Simulation summary

When tetragonal In2CuTi2Zr in I4/mmm, #139 is calculated with PET-OMat-S (machine-learned potential), the C44 is 54.92 GPa, the ν_VRH is 0.325, the longitudinal sound speed in the polycrystalline material is 4.551 km/s, the transverse sound velocity v_t of the polycrystalline aggregate is 2.319 km/s and the θ_D^el is 291.8 K. When tetragonal ScCaSe2 in P4/mmm, #123 is calculated with MACE-MPA-0 (machine-learned potential), the C44 is 28.81 GPa, the ν_VRH is 0.235, the longitudinal sound speed in the polycrystalline material is 5.031 km/s, the transverse sound velocity v_t of the polycrystalline aggregate is 2.961 km/s and the θ_D^el is 342.4 K. When tetragonal YLa2Ge in P4/mmm, #123 is calculated with PET-OMAD-S (machine-learned potential), the C44 is 32.43 GPa, the ν_VRH is 0.244, the longitudinal sound speed in the polycrystalline material is 3.573 km/s, the transverse sound velocity v_t of the polycrystalline aggregate is 2.080 km/s and the θ_D^el is 230.9 K. When tetragonal AlCu2Ni in P4/mmm, #123 is calculated with EAM (force field), the C44 is 38.58 GPa and the ν_VRH is 0.377. We ran MACE-MPA-0 (machine-learned potential) on tetragonal Zn2Au2Sr in I4/mmm, #139 and found that its C44 is 20.72 GPa, its ν_VRH is 0.380, its longitudinal sound speed in the polycrystalline material is 2.906 km/s, its transverse sound velocity v_t of the polycrystalline aggregate is 1.278 km/s and its θ_D^el is 153.1 K. When rhombohedral ZnHg3STe3 in R3m, #160 is calculated with GGA-PBEsol, the C44 is 10.70 GPa, the ν_VRH is 0.355, the longitudinal sound speed in the polycrystalline material is 2.954 km/s, the transverse sound velocity v_t of the polycrystalline aggregate is 1.399 km/s and the θ_D^el is 150.4 K. When rhombohedral GaAsO3 in R3m, #160 is calculated with GGA-PBEsol, the C44 is 8.67 GPa, the Voigt–Reuss–Hill shear modulus is 21.01 GPa, the polycrystalline Young's modulus (Hill) is 58.68 GPa, the ν_VRH is 0.396, the longitudinal sound speed in the polycrystalline material is 4.897 km/s and the transverse sound velocity v_t of the polycrystalline aggregate is 2.029 km/s. When rhombohedral ordered In0.5Al0.5Se in R3m, #160 is calculated with GGA-PBEsol, the C44 is 27.80 GPa, the ν_VRH is 0.260, the longitudinal sound speed in the polycrystalline material is 4.062 km/s, the transverse sound velocity v_t of the polycrystalline aggregate is 2.314 km/s and the θ_D^el is 271.0 K. When IrGa2 in Fm-3m is calculated with GGA-PBEsol, the C44 is 35.18 GPa, the directionally averaged bare plasma frequency is 7.487 eV, the ρ × λ (directional average) is 8.638 10⁻¹⁶ Ω m², the ν_VRH is 0.412, the longitudinal sound speed in the polycrystalline material is 4.162 km/s and the transverse sound velocity v_t of the polycrystalline aggregate is 1.607 km/s. We ran PET-OMAD-S (machine-learned potential) on tetragonal Zn2CdSeTe2 in I-4m2, #119 and found that its C44 is 29.11 GPa, its ν_VRH is 0.314, its longitudinal sound speed in the polycrystalline material is 3.660 km/s, its transverse sound velocity v_t of the polycrystalline aggregate is 1.907 km/s and its θ_D^el is 209.3 K. We ran MACE-MPA-0 (machine-learned potential) on tetragonal Au2IrCd3 in P4/mmm, #123 (remark: doubtful: it relaxed to a cell whose proportions differ from the given one's by over 8%) and found that its C44 is 39.51 GPa, its ν_VRH is 0.382, its longitudinal sound speed in the polycrystalline material is 3.197 km/s, its transverse sound velocity v_t of the polycrystalline aggregate is 1.399 km/s and its θ_D^el is 177.7 K. When cubic TiCu3LiSe4 in P-43m, #215 is calculated with WC, the C44 is 16.34 GPa, the ν_VRH is 0.333, the longitudinal sound speed in the polycrystalline material is 3.896 km/s, the transverse sound velocity v_t of the polycrystalline aggregate is 1.951 km/s and the θ_D^el is 239.0 K. When rhombohedral ordered In0.4Ga0.6P in R3m, #160 is calculated with PET-OMAD-S (machine-learned potential), the C44 is 31.60 GPa, the ν_VRH is 0.281, the empirical Vickers hardness estimate is 5.508 GPa, the longitudinal sound speed in the polycrystalline material is 5.198 km/s, the transverse sound velocity v_t of the polycrystalline aggregate is 2.866 km/s and the θ_D^el is 338.3 K. When rhombohedral WAl6O12 in R-3, #148 is calculated with SevenNet-0 (machine-learned potential), the C44 is 127.4 GPa, the ν_VRH is 0.290, the longitudinal sound speed in the polycrystalline material is 8.224 km/s, the transverse sound velocity v_t of the polycrystalline aggregate is 4.476 km/s and the θ_D^el is 707.1 K. We ran rigid-ion Morse (force field) on ScZnAlO4 in R3m and found that its C44 is 78.02 GPa, its ν_VRH is 0.340, its longitudinal sound speed in the polycrystalline material is 8.143 km/s, its transverse sound velocity v_t of the polycrystalline aggregate is 4.008 km/s and its θ_D^el is 609.0 K. We ran PET-OMat-S (machine-learned potential) on trigonal Pd2LaBaP2 in P-3m1, #164 and found that its C44 is 27.39 GPa, its ν_VRH is 0.337, its longitudinal sound speed in the polycrystalline material is 4.178 km/s, its transverse sound velocity v_t of the polycrystalline aggregate is 2.074 km/s and its θ_D^el is 243.4 K. We ran PET-OMat-S (machine-learned potential) on Pt5SiP in P4/mmm and found that its C44 is 37.98 GPa and its ν_VRH is 0.407. We ran MACE-MPA-0 (machine-learned potential) on rhombohedral Ge3Pb3C2 in R3m, #160 and found that its C44 is 6.14 GPa and its ν_VRH is 0.365. When NbGaBr6 in R-3 is calculated with PET-MAD-S 1.6 (machine-learned potential), the C44 is 7.03 GPa, the ν_VRH is 0.240, the longitudinal sound speed in the polycrystalline material is 2.069 km/s, the transverse sound velocity v_t of the polycrystalline aggregate is 1.210 km/s and the θ_D^el is 126.5 K. When rhombohedral ordered Sn0.4Si0.1Ge0.5 in R3m, #160 is calculated with PET-OMat-S (machine-learned potential), the C44 is 26.46 GPa, the frequency of the highest optical mode at Γ in the computed cell is 351.0 cm-1, the mixing energy relative to Sn2Si3 and Sn2Ge3 in the R3m structure is 6.781 meV per atom, the ν_VRH is 0.244, the empirical Vickers hardness estimate is 4.449 GPa and the longitudinal sound speed in the polycrystalline material is 4.140 km/s. We ran PET-MAD-S 1.6 (machine-learned potential) on trigonal ReV2 in P-3m1, #164 and found that its C44 is 84.32 GPa, its ν_VRH is 0.318, its longitudinal sound speed in the polycrystalline material is 5.010 km/s, its transverse sound velocity v_t of the polycrystalline aggregate is 2.587 km/s and its θ_D^el is 360.2 K. When hexagonal PdBaP in P6_3/mmc, #194 is calculated with PET-OMAD-S (machine-learned potential), the C44 is 29.02 GPa, the ν_VRH is 0.337, the longitudinal sound speed in the polycrystalline material is 4.096 km/s, the transverse sound velocity v_t of the polycrystalline aggregate is 2.032 km/s and the θ_D^el is 236.6 K. When tetragonal Ca2Na2AsP in P-4m2, #115 is calculated with PET-OMat-S (machine-learned potential), the C44 is 20.13 GPa, the ν_VRH is 0.227, the longitudinal sound speed in the polycrystalline material is 5.220 km/s, the transverse sound velocity v_t of the polycrystalline aggregate is 3.101 km/s and the θ_D^el is 340.6 K. We ran SevenNet-0 (machine-learned potential) on rhombohedral GaNi2Fe2 in R-3m, #166 and found that its C44 is 39.64 GPa, its ν_VRH is 0.372, its longitudinal sound speed in the polycrystalline material is 4.780 km/s, its transverse sound velocity v_t of the polycrystalline aggregate is 2.160 km/s and its θ_D^el is 319.4 K.